| compound | space group | case | method | remark | defect formation energy [eV] |
|---|---|---|---|---|---|
| WMoSeTe3 | P3m1 | neutral Te vacancy (site 2 of 3), 24-atom cell, from the pure elements | DFT-PBE | doubtful: it includes the strain energy of another functional's geometry | 2.17 |
| ZrTiN | Pmn2₁ | neutral Ti vacancy (V_{Ti}), 24-atom simulation cell, with respect to the elemental phases | DFT (r2SCAN) | - | 3.77 |
| HfZr2TiSi4 | Pm | neutral Si vacancy (site 1 of 4), 32-atom cell, from the pure elements | PET-OMAD-S (machine-learned potential) | - | 2.44 |
| Pt3Au | C2/c | neutral Pt-on-Au antisite, 32-atom cell, Pt-rich | PET-OMAD-S (machine-learned potential) | - | 0.10 |
| Zr3Si3N8 | R3 | neutral N vacancy (next to 2 Si), 28-atom cell, from the pure elements | DFT (r2SCAN) | - | 3.85 |
| WMo₂TiSe₈ | P6̄m2 | neutral Ti on the Mo site (Ti_{Mo}), 36-atom simulation cell, with respect to the elemental phases | MACE-MPA-0 (machine-learned potential) | doubtful: it includes the strain energy of another functional's geometry | -0.90 |
| ordered Sb₂Se₁.₅Te₁.₅ | P1̄ | neutral Sb self-interstitial (Sbᵢ), 30-atom simulation cell, with respect to the elemental phases | PBEsol+D3(BJ) | doubtful: it includes the strain energy of another functional's geometry | 1.57 |
| K₂SbNbO₆ | Pmm2 | neutral O vacancy (V_{O}) (site 5 of 5), 40-atom simulation cell, with respect to the elemental phases | r2SCAN+rVV10 | doubtful: it includes the strain energy of another functional's geometry | 3.81 |
| InScZnO₄ | R3m | neutral In on the Zn site (In_{Zn}), 49-atom simulation cell, with respect to the elemental phases | PET-OMat-S (machine-learned potential) | - | 0.02 |
| LaAlGe | I41md | neutral Ge-on-Al antisite, 30-atom cell, from the pure elements | DFT-PBE | - | 0.27 |
| TaNbWC3 | I4mm | neutral Ta-on-Nb antisite, 30-atom cell, from the pure elements | DFT (LDA) | - | -0.05 |
| Ta3Nb4VN8 | Cm | neutral V-on-Nb antisite (site 4 of 4), 32-atom cell, from the pure elements | r2SCAN+SOC | doubtful: it includes the strain energy of another functional's geometry | 0.35 |
| ordered In₀.₅Al₀.₅N | I4̄2d | neutral In vacancy (V_{In}), 32-atom simulation cell, with respect to the elemental phases | r2SCAN+D4 | doubtful: it includes the strain energy of another functional's geometry | 6.23 |
| L12 MnPt₃ | Pm3̄m | neutral Pt vacancy (V_{Pt}), Mn-rich limit, 32-atom supercell | DFT-PBEsol | doubtful: it includes the strain energy of another functional's geometry | 1.93 |
| AlBNP | P3m1 | neutral B vacancy, 36-atom cell, from the pure elements | PBE+D3(BJ) | - | 3.35 |
| InGaAsSb | R3m | neutral Sb interstitial, 52-atom cell, from the pure elements | PET-OMat-S (machine-learned potential) | - | 1.88 |
| ZrTi3Si8 | Amm2 | neutral Si vacancy (next to 6 Si, 4 Ti and 2 Zr), 36-atom cell, from the pure elements | PET-MAD-S 1.6 (machine-learned potential) | - | 0.80 |
| HfZrNb2O8 | P422 | neutral Nb vacancy, 24-atom cell, from the pure elements | DFT-PBE | - | 2.34 |
| Cs₂HgGeCl₆ | Amm2 | neutral Cs self-interstitial (Csᵢ), 30-atom simulation cell, with respect to the elemental phases | DFT-PBEsol | - | -0.94 |
| epsilon-Ti₂N | P4₂/mnm | neutral Ti vacancy (V_{Ti}), N-rich limit, 24-atom supercell | SevenNet-l3i5 (machine-learned potential) | - | 0.83 |
| ordered GeS₀.₅Te₀.₅ | Pm | neutral Ge self-interstitial (Geᵢ), 32-atom simulation cell, with respect to the elemental phases | DFT (LDA) | - | 1.04 |
| Zr3Te2S | R32 | neutral Zr interstitial, 24-atom cell, from the pure elements | PET-OMat-S (machine-learned potential) | - | 3.55 |
| Ti2Mo2CN | I-4m2 | neutral Ti vacancy, 30-atom cell, from the pure elements | DFT (r2SCAN) | doubtful: it includes the strain energy of another functional's geometry | 3.31 |
| Sn₃PbO₄ | - | neutral Sn vacancy (V_{Sn}) (site 1 of 2) in a sheet, 32-atom simulation cell, with respect to the elemental phases | PBE+D3(BJ) | doubtful: it includes the strain energy of another functional's geometry | 3.36 |
| In₂GaAlP₄ | Pmm2 | neutral Al vacancy (V_{Al}), 32-atom simulation cell, with respect to the elemental phases | MACE-MPA-0 (machine-learned potential) | - | 3.34 |
| IrRhPt₆ | P6̄m2 | neutral Pt vacancy (V_{Pt}) (site 1 of 2), 24-atom simulation cell, with respect to the elemental phases | DFT-PBEsol | - | 1.04 |
| Ga₃AsBi₂ | Cm | neutral Bi on the Ga site (Bi_{Ga}) (next to 2 As and 2 Bi), 30-atom simulation cell, with respect to the elemental phases | DFT-PBEsol | - | 1.04 |
| ordered Ge₀.₆₂₅Si₀.₃₇₅ | P3m1 | neutral Si vacancy (V_{Si}) (site 3 of 3), Si-rich limit, 32-atom supercell | DFT (r2SCAN) | doubtful: it includes the strain energy of another functional's geometry | 2.70 |
| W₃MoSe₅Te₃ | P3m1 | neutral Te on the W site (Te_{W}) (site 2 of 3), 36-atom simulation cell, with respect to the elemental phases | optB88-vdW | - | 3.36 |
| HfZr₂TiO₈ | I4̄ | neutral Zr vacancy (V_{Zr}) (4-fold site), 24-atom simulation cell, with respect to the elemental phases | MACE-MPA-0 (machine-learned potential) | - | 13.86 |
| TaWS₂Se₂ | P6̄m2 | neutral Ta vacancy (V_{Ta}), 24-atom simulation cell, with respect to the elemental phases | DFT-PBE | doubtful: it includes the strain energy of another functional's geometry | 5.38 |
| Pb₈SSe₃Te₄ | C2/m | neutral Te vacancy (V_{Te}) (site 1 of 2), 32-atom simulation cell, with respect to the elemental phases | PET-OMat-S (machine-learned potential) | - | 1.98 |